Computed values

Compound	Symmetry	Case	Method	Remark	CBM effective mass [m_0]
ordered GaSe0.75S0.25	C2/m	sheet, layer count 2	HSE06+D3(BJ)	-	0.28
HRhS2	Pmn2_1	sheet, 1L	TM	doubtful	0.18